r²SCAN predicts that trigonal InMg₂Sc₃ (#164) has a bulk resistivity times mean free path along the axis where the product is largest of 21.7 ×10⁻¹⁶ Ω m². r2SCAN+rVV10 gives orthorhombic CdYbBaSb₂ (#36) a bulk resistivity times mean free path along the axis where the product is largest of 634 ×10⁻¹⁶ Ω m². r²SCAN gives rhombohedral Mo₆DyS₈ (#148) a bulk resistivity times mean free path along the axis where the product is largest of 98.1 ×10⁻¹⁶ Ω m². r²SCAN predicts that orthorhombic InRh₆Mn₅ (#71) has a bulk resistivity times mean free path along the axis where the product is largest of 38.3 ×10⁻¹⁶ Ω m². r²SCAN predicts that HfRhAu (P4/nmm) has a bulk resistivity times mean free path along the axis where the product is largest of 19.6 ×10⁻¹⁶ Ω m². r²SCAN gives tetragonal Zn₂Ni₅Mn (#139) a bulk resistivity times mean free path along the axis where the product is largest of 19.6 ×10⁻¹⁶ Ω m². r²SCAN gives CaAg3Zn (I4mm) a bulk resistivity times mean free path along the axis where the product is largest of 14.4 ×10⁻¹⁶ Ω m². r²SCAN predicts that orthorhombic Ga₉Ag₂Y₃ (#71) has a bulk resistivity times mean free path along the axis where the product is largest of 20.5 ×10⁻¹⁶ Ω m². r2SCAN+rVV10 gives tetragonal ScBaP (#129) a bulk resistivity times mean free path along the axis where the product is largest of 56.1 ×10⁻¹⁶ Ω m² and a spin polarisation of the current of 10 %. r²SCAN predicts that tetragonal CuRh₃Ca₂Ge₄ (#115) has a bulk resistivity times mean free path along the axis where the product is largest of 27.8 ×10⁻¹⁶ Ω m². r²SCAN predicts that tetragonal SnGa₂Sc₅ (#140) has a bulk resistivity times mean free path along the axis where the product is largest of 35.6 ×10⁻¹⁶ Ω m² and a spin polarisation of the current of 12 %. r²SCAN gives Zr4NS (I41md) a bulk resistivity times mean free path along the axis where the product is largest of 25.0 ×10⁻¹⁶ Ω m². r²SCAN gives trigonal Al₂Pd₂ZrMg (#164) a bulk resistivity times mean free path along the axis where the product is largest of 12.2 ×10⁻¹⁶ Ω m². r²SCAN gives tetragonal RhV₂Ta (#131) a bulk resistivity times mean free path along the axis where the product is largest of 15.9 ×10⁻¹⁶ Ω m². r²SCAN gives tetragonal Hf₂ScSi₂ (#127) a bulk resistivity times mean free path along the axis where the product is largest of 21.3 ×10⁻¹⁶ Ω m² and a spin polarisation of the current of 19 %. r²SCAN gives ScNb2Pd9 (I4/mmm) a bulk resistivity times mean free path along the axis where the product is largest of 32.3 ×10⁻¹⁶ Ω m².